First-principles data

DFT-r2SCAN gives ZnAgLa in Pnma a spectral reflectance R(λ) at 450 nm of 52 %, a spectral reflectance R(λ) at 550 nm of 64 %, a spectral reflectance R(λ) at 633 nm of 67 % and a spectral reflectance R(λ) at 650 nm of 67 %.

DFT-r2SCAN predicts that FeMnN2 in I-42d has a spectral reflectance R(λ) at 450 nm of 42 %, a spectral reflectance R(λ) at 550 nm of 42 %, a spectral reflectance R(λ) at 633 nm of 42 % and a spectral reflectance R(λ) at 650 nm of 41 %.

DFT-r2SCAN predicts that GaPdSr in Pnma has a spectral reflectance R(λ) at 450 nm of 48 %, a spectral reflectance R(λ) at 550 nm of 59 %, a spectral reflectance R(λ) at 633 nm of 56 % and a spectral reflectance R(λ) at 650 nm of 56 %.

DFT-r2SCAN predicts that Ba2Pd6SiSb in R-3m has a spectral reflectance R(λ) at 450 nm of 45 %, a spectral reflectance R(λ) at 550 nm of 47 %, a spectral reflectance R(λ) at 633 nm of 44 % and a spectral reflectance R(λ) at 650 nm of 44 %.

DFT-r2SCAN gives Sr3Pd2Au3 in Cmcm a spectral reflectance R(λ) at 450 nm of 41 %, a spectral reflectance R(λ) at 550 nm of 42 %, a spectral reflectance R(λ) at 633 nm of 48 % and a spectral reflectance R(λ) at 650 nm of 49 %.

DFT-r2SCAN predicts that La2NiPdAs2 in P-6m2 has a spectral reflectance R(λ) at 450 nm of 37 %, a spectral reflectance R(λ) at 550 nm of 47 %, a spectral reflectance R(λ) at 633 nm of 46 % and a spectral reflectance R(λ) at 650 nm of 45 %.

DFT-r2SCAN predicts that Pt4ScLa2Si3 in P-4m2 has a spectral reflectance R(λ) at 450 nm of 42 %, a spectral reflectance R(λ) at 550 nm of 39 %, a spectral reflectance R(λ) at 633 nm of 42 % and a spectral reflectance R(λ) at 650 nm of 42 %.

DFT-r2SCAN predicts that Fe2VY in P4/mmm has a spectral reflectance R(λ) at 450 nm of 56 %, a spectral reflectance R(λ) at 550 nm of 57 %, a spectral reflectance R(λ) at 633 nm of 59 % and a spectral reflectance R(λ) at 650 nm of 59 %.

DFT-r2SCAN gives Hf3Pd12Ga in P4/mmm a spectral reflectance R(λ) at 450 nm of 61 %, a spectral reflectance R(λ) at 550 nm of 62 %, a spectral reflectance R(λ) at 633 nm of 56 % and a spectral reflectance R(λ) at 650 nm of 55 %.

DFT-r2SCAN gives Cu4PdY5 in P4/mmm a spectral reflectance R(λ) at 450 nm of 33 %, a spectral reflectance R(λ) at 550 nm of 38 %, a spectral reflectance R(λ) at 633 nm of 53 % and a spectral reflectance R(λ) at 650 nm of 58 %.

r2SCAN+rVV10 gives YTeS in Immm a spectral reflectance R(λ) at 450 nm of 25 %, a spectral reflectance R(λ) at 550 nm of 39 %, a spectral reflectance R(λ) at 633 nm of 43 % and a spectral reflectance R(λ) at 650 nm of 43 %.

DFT-r2SCAN predicts that Sn3Zr5S in P63/mcm has a spectral reflectance R(λ) at 450 nm of 45 %, a spectral reflectance R(λ) at 550 nm of 45 %, a spectral reflectance R(λ) at 633 nm of 50 % and a spectral reflectance R(λ) at 650 nm of 50 %.

DFT-r2SCAN gives Sn5La4Ge2 in P2/m a spectral reflectance R(λ) at 450 nm of 51 %, a spectral reflectance R(λ) at 550 nm of 51 %, a spectral reflectance R(λ) at 633 nm of 53 % and a spectral reflectance R(λ) at 650 nm of 54 %.

DFT-r2SCAN predicts that Co3Fe in I4/mmm has a spectral reflectance R(λ) at 450 nm of 56 %, a spectral reflectance R(λ) at 550 nm of 64 %, a spectral reflectance R(λ) at 633 nm of 65 % and a spectral reflectance R(λ) at 650 nm of 65 %.

DFT-r2SCAN gives ZnAg2Sc8 in C2/m a spectral reflectance R(λ) at 450 nm of 46 %, a spectral reflectance R(λ) at 550 nm of 48 %, a spectral reflectance R(λ) at 633 nm of 52 % and a spectral reflectance R(λ) at 650 nm of 53 %.

DFT-r2SCAN gives Ga3Cu5 in Cmmm a spectral reflectance R(λ) at 450 nm of 64 %, a spectral reflectance R(λ) at 550 nm of 77 %, a spectral reflectance R(λ) at 633 nm of 78 % and a spectral reflectance R(λ) at 650 nm of 78 %.